Simulation summary

According to ωB97M-V//ωB97X-D3(BJ), the gas-phase abstraction Al(N(CH3)2)3 + Br → Al(CH3NCH2)(N(CH3)2)2 + HBr has a ΔH of reaction at 298 K of 18.7 kJ/mol, a free enthalpy of reaction ΔrG at 100 °C and 1 bar of 1.3 kJ/mol, a free enthalpy of reaction ΔrG at 200 °C and 1 bar of -3.7 kJ/mol, a free enthalpy of reaction ΔrG at 300 °C and 1 bar of -8.9 kJ/mol and a free enthalpy of reaction ΔrG at 400 °C and 1 bar of -14.2 kJ/mol. At the r²SCAN-D4//ωB97X-D3(BJ) level, the gas-phase abstraction Ta((CH3)3CN)(N(CH3)2)3 + CH3 → Ta(CH3C(CH2)(CH3)N)(N(CH3)2)3 + CH4 (remark: the same calculation in ωB97M-V missed its lab check on transition metals' reaction enthalpies) shows a ΔH of reaction at 298 K of -12.2 kJ/mol. According to ωB97M-V//ωB97X-D3(BJ), the metathesis reaction TiH3Br + SiH4 → TiH4 + SiH3Br in the gas phase (remark: not checked against measurements) has a ΔH of reaction at 298 K of 122.0 kJ/mol, a free enthalpy of reaction ΔrG at 100 °C and 1 bar of 122.6 kJ/mol, a free enthalpy of reaction ΔrG at 200 °C and 1 bar of 122.7 kJ/mol, a free enthalpy of reaction ΔrG at 300 °C and 1 bar of 122.8 kJ/mol and a free enthalpy of reaction ΔrG at 400 °C and 1 bar of 122.8 kJ/mol. At the ωB97M-V//ωB97X-D3(BJ) level, the gas-phase abstraction Rh(MeCp)(chd) + OH → Rh(cyclo[CH2CHCHCHCHCH])(MeCp) + H2O (chd: 1,3-cyclohexadiene) (remark: this method missed its lab check on transition metals' reaction enthalpies) shows a ΔH of reaction at 298 K of -151.4 kJ/mol, a free enthalpy of reaction ΔrG at 100 °C and 1 bar of -158.7 kJ/mol, a free enthalpy of reaction ΔrG at 200 °C and 1 bar of -160.6 kJ/mol, a free enthalpy of reaction ΔrG at 300 °C and 1 bar of -162.5 kJ/mol and a free enthalpy of reaction ΔrG at 400 °C and 1 bar of -164.3 kJ/mol. According to ωB97M-V//ωB97X-D3(BJ), the metathesis reaction HfH3F + AlH3 → HfH4 + AlH2F in the gas phase (remark: not checked against measurements) has a ΔH of reaction at 298 K of 65.0 kJ/mol, a free enthalpy of reaction ΔrG at 100 °C and 1 bar of 65.3 kJ/mol, a free enthalpy of reaction ΔrG at 200 °C and 1 bar of 65.4 kJ/mol, a free enthalpy of reaction ΔrG at 300 °C and 1 bar of 65.5 kJ/mol and a free enthalpy of reaction ΔrG at 400 °C and 1 bar of 65.6 kJ/mol. According to ωB97M-V//ωB97X-D3(BJ), the gas-phase reaction Mo(CO)5 + Si(OH)(NH2)3 → MoH(OSi(NH2)3)(CO)5 (second reactant: a molecular model of a silanol on nitride; surface modeled: silicon nitride) (remark: not checked against measurements; the path may end in a higher isomer of the product) has a ΔH of reaction at 298 K of -15.3 kJ/mol, a free enthalpy of reaction ΔrG at 100 °C and 1 bar of 50.7 kJ/mol, a free enthalpy of reaction ΔrG at 200 °C and 1 bar of 69.4 kJ/mol, a free enthalpy of reaction ΔrG at 300 °C and 1 bar of 88.0 kJ/mol and a free enthalpy of reaction ΔrG at 400 °C and 1 bar of 106.5 kJ/mol. At the r²SCAN-D4//ωB97X-D3(BJ) level, the reaction of Hf(NH2)I3 with NH3 to form Hf(NH2)2I2 and HI in the gas phase (remark: the same calculation in ωB97M-V missed its lab check on transition metals' reaction enthalpies) shows a ΔH of reaction at 298 K of 65.8 kJ/mol. At the ωB97M-V//ωB97X-D3(BJ) level, the vapor-phase exchange reaction of Si(CH3)3(N(CH3)2) with SiCl(CH3)3 producing SiCl(CH3)2(N(CH3)2) and Si(CH3)4 (remark: not checked against measurements) shows a ΔH of reaction at 298 K of -8.6 kJ/mol, a free enthalpy of reaction ΔrG at 100 °C and 1 bar of -2.7 kJ/mol, a free enthalpy of reaction ΔrG at 200 °C and 1 bar of -1.1 kJ/mol, a free enthalpy of reaction ΔrG at 300 °C and 1 bar of 0.5 kJ/mol and a free enthalpy of reaction ΔrG at 400 °C and 1 bar of 2.1 kJ/mol. According to ωB97M-V//ωB97X-D3(BJ), the gas-phase abstraction Pt(CH3)2(cod) + O → Pt(CH2)(CH3)(cod) + OH (cod: 1,5-cyclooctadiene) (remark: this method missed its lab check on transition metals' reaction enthalpies) has a ΔH of reaction at 298 K of -24.8 kJ/mol, a free enthalpy of reaction ΔrG at 100 °C and 1 bar of -36.2 kJ/mol, a free enthalpy of reaction ΔrG at 200 °C and 1 bar of -39.5 kJ/mol, a free enthalpy of reaction ΔrG at 300 °C and 1 bar of -43.0 kJ/mol and a free enthalpy of reaction ΔrG at 400 °C and 1 bar of -46.4 kJ/mol. At the ωB97M-V//ωB97X-D3(BJ) level, the gas-phase ligand exchange RuOF4 + AlI3 → RuOF3I + AlFI2 (remark: not checked against measurements) shows a ΔH of reaction at 298 K of -108.8 kJ/mol, a free enthalpy of reaction ΔrG at 100 °C and 1 bar of -118.1 kJ/mol, a free enthalpy of reaction ΔrG at 200 °C and 1 bar of -121.0 kJ/mol, a free enthalpy of reaction ΔrG at 300 °C and 1 bar of -123.9 kJ/mol and a free enthalpy of reaction ΔrG at 400 °C and 1 bar of -126.9 kJ/mol. At the PBE0-D3(BJ)//ωB97X-D3(BJ) level, the gas-phase protolysis Pt(OH)F5 + H2O → Pt(OH)2F4 + HF (remark: the same calculation in ωB97M-V missed its lab check on transition metals' reaction enthalpies; strong spin-orbit coupling is left out) shows a ΔH of reaction at 298 K of -68.0 kJ/mol. According to ωB97M-V//ωB97X-D3(BJ), the gas-phase ligand exchange RhH2Cl + SiH4 → RhH3 + SiH3Cl (remark: not checked against measurements) has a ΔH of reaction at 298 K of -49.7 kJ/mol, a free enthalpy of reaction ΔrG at 100 °C and 1 bar of -49.6 kJ/mol, a free enthalpy of reaction ΔrG at 200 °C and 1 bar of -49.6 kJ/mol, a free enthalpy of reaction ΔrG at 300 °C and 1 bar of -49.6 kJ/mol and a free enthalpy of reaction ΔrG at 400 °C and 1 bar of -49.5 kJ/mol. At the PW6B95-D3(BJ)//ωB97X-D3(BJ) level, the vapor-phase conversion of VCl4 to V(N(CH3)2)Cl3 by ligand exchange with SiH3N(CH3)2 (byproduct SiH3Cl) (remark: not checked against measurements) shows a ΔH of reaction at 298 K of -55.5 kJ/mol. At the r²SCAN-D4//ωB97X-D3(BJ) level, the gas-phase ligand exchange In(CH3)2F + Al(CH3)3 → In(CH3)3 + Al(CH3)2F (remark: not checked against measurements) shows a ΔH of reaction at 298 K of -76.0 kJ/mol. According to r²SCAN-D4//ωB97X-D3(BJ), the gas-phase ligand exchange Cu(acac)2 + SiH2I2 → Cu(acac)I + SiH2IOC(CH3)(CHC(CH3)(O)) (acac: acetylacetonate) (remark: not checked against measurements) has a ΔH of reaction at 298 K of -11.8 kJ/mol. According to ωB97M-V//ωB97X-D3(BJ), the gas-phase ligand exchange YCp3 + AlH3 → YHCp2 + AlH2Cp (remark: not checked against measurements) has a ΔH of reaction at 298 K of 98.5 kJ/mol, a free enthalpy of reaction ΔrG at 100 °C and 1 bar of 69.2 kJ/mol, a free enthalpy of reaction ΔrG at 200 °C and 1 bar of 61.5 kJ/mol, a free enthalpy of reaction ΔrG at 300 °C and 1 bar of 53.8 kJ/mol and a free enthalpy of reaction ΔrG at 400 °C and 1 bar of 46.2 kJ/mol. At the ωB97M-V//ωB97X-D3(BJ) level, the metathesis reaction SiHCl2CH3 + Al(CH3)3 → SiHCl(CH3)2 + Al(CH3)2Cl in the gas phase (remark: not checked against measurements) shows a ΔH of reaction at 298 K of -79.6 kJ/mol, a free enthalpy of reaction ΔrG at 100 °C and 1 bar of -80.5 kJ/mol, a free enthalpy of reaction ΔrG at 200 °C and 1 bar of -81.0 kJ/mol, a free enthalpy of reaction ΔrG at 300 °C and 1 bar of -81.6 kJ/mol and a free enthalpy of reaction ΔrG at 400 °C and 1 bar of -82.1 kJ/mol. According to PBE0-D3(BJ)//ωB97X-D3(BJ), the insertion channel of the gas-phase SiHCl + NiCl2 reaction leading to Ni(SiHCl2)Cl (remark: the same calculation in ωB97M-V missed its lab check on transition metals' reaction enthalpies; an atom bridges the metal and another atom in the product) has a ΔH of reaction at 298 K of -191.5 kJ/mol. According to PBE0-D3(BJ)//ωB97X-D3(BJ), the gas-phase abstraction MoH2(EtCp)2 + OH → MoH2(cyclo[C(CHCH3)CHCHCHCH])(EtCp) + H2O (remark: the same calculation in ωB97M-V missed its lab check on transition metals' reaction enthalpies) has a ΔH of reaction at 298 K of -122.3 kJ/mol. At the PBE0-D3(BJ)//ωB97X-D3(BJ) level, the gas-phase ligand exchange PtH(MeCp)(CH3)2 + BH3 → PtH2(MeCp)(CH3) + BH2CH3 (remark: not checked against measurements) shows a ΔH of reaction at 298 K of -80.6 kJ/mol. According to ωB97M-V//ωB97X-D3(BJ), the reaction of SiCl(CH3)3 with CH3SH to form Si(CH3)3(SCH3) and HCl in the gas phase has a ΔH of reaction at 298 K of 50.7 kJ/mol, a free enthalpy of reaction ΔrG at 100 °C and 1 bar of 55.2 kJ/mol, a free enthalpy of reaction ΔrG at 200 °C and 1 bar of 56.7 kJ/mol, a free enthalpy of reaction ΔrG at 300 °C and 1 bar of 58.3 kJ/mol and a free enthalpy of reaction ΔrG at 400 °C and 1 bar of 59.8 kJ/mol. At the ωB97M-V//ωB97X-D3(BJ) level, the gas-phase abstraction Rh(EtCp)(cod) + OH → Rh(cyclo[C(CH2CH2)CHCHCHCH])(cod) + H2O (cod: 1,5-cyclooctadiene) (remark: this method missed its lab check on transition metals' reaction enthalpies) shows a ΔH of reaction at 298 K of -66.2 kJ/mol, a free enthalpy of reaction ΔrG at 100 °C and 1 bar of -72.7 kJ/mol, a free enthalpy of reaction ΔrG at 200 °C and 1 bar of -74.7 kJ/mol, a free enthalpy of reaction ΔrG at 300 °C and 1 bar of -76.8 kJ/mol and a free enthalpy of reaction ΔrG at 400 °C and 1 bar of -79.0 kJ/mol. At the ωB97M-V//ωB97X-D3(BJ) level, the metathesis reaction VCl4 + AlH(CH3)2 → VHCl3 + Al(CH3)2Cl in the gas phase (remark: not checked against measurements) shows a ΔH of reaction at 298 K of -52.1 kJ/mol, a free enthalpy of reaction ΔrG at 100 °C and 1 bar of -62.7 kJ/mol, a free enthalpy of reaction ΔrG at 200 °C and 1 bar of -65.5 kJ/mol, a free enthalpy of reaction ΔrG at 300 °C and 1 bar of -68.3 kJ/mol and a free enthalpy of reaction ΔrG at 400 °C and 1 bar of -71.2 kJ/mol. At the r²SCAN-D4//ωB97X-D3(BJ) level, the WCl4 + GeH3Cl abstraction channel of the gas-phase WCl5 + GeH3 reaction (remark: the same calculation in ωB97M-V missed its lab check on transition metals' reaction enthalpies; strong spin-orbit coupling is left out) shows a ΔH of reaction at 298 K of -130.2 kJ/mol. According to PW6B95-D3(BJ)//ωB97X-D3(BJ), the metathesis reaction HfI4 + BCl3 → HfClI3 + BCl2I in the gas phase (remark: not checked against measurements) has a ΔH of reaction at 298 K of 15.0 kJ/mol. At the CCSD(T)//ωB97X-D3(BJ) level, the metathesis reaction ZrH2F2 + AlH3 → ZrH3F + AlH2F in the gas phase (remark: not checked against measurements) shows a ΔH of reaction at 298 K of 53.1 kJ/mol. According to PBE0-D3(BJ)//ωB97X-D3(BJ), the reaction of MoCl2F3 with HF to form MoClF4 and HCl in the gas phase (remark: the same calculation in ωB97M-V missed its lab check on transition metals' reaction enthalpies) has a ΔH of reaction at 298 K of -1.0 kJ/mol. At the PBE0-D3(BJ)//ωB97X-D3(BJ) level, the gas-phase protolysis Sn(CH3)4 + CH3C(O)OH → Sn(CH3C(O)O)(CH3)3 + CH4 shows a ΔH of reaction at 298 K of -86.5 kJ/mol. At the PW6B95-D3(BJ)//ωB97X-D3(BJ) level, the gas-phase proton-transfer ligand exchange between MoOCl3 and CH3CH(CH3)OH forming MoO(CH3CH(CH3)O)Cl2 + HCl (remark: the same calculation in ωB97M-V missed its lab check on transition metals' reaction enthalpies) shows a ΔH of reaction at 298 K of -9.7 kJ/mol. According to PBE0-D3(BJ)//ωB97X-D3(BJ), the gas-phase oxidative addition Rh(acac)(CO) + PH3 → RhH(acac)(PH2)(CO) (acac: acetylacetonate) (remark: the same calculation in ωB97M-V missed its lab check on transition metals' reaction enthalpies; the bond is only partly broken in the product) has a ΔH of reaction at 298 K of -136.4 kJ/mol. At the r²SCAN-D4//PBE0-D3(BJ) level, the gas-phase reaction CH2CCHNH2 → CH2CCH + NH2 (remark: not checked against measurements) shows a molar reaction enthalpy at 298 K of 301.1 kJ/mol. According to r²SCAN-D4//ωB97X-D3(BJ), the metathesis reaction SnH3(CH3) + AlH3 → SnH4 + AlH2(CH3) in the gas phase (remark: not checked against measurements) has a ΔH of reaction at 298 K of -25.8 kJ/mol.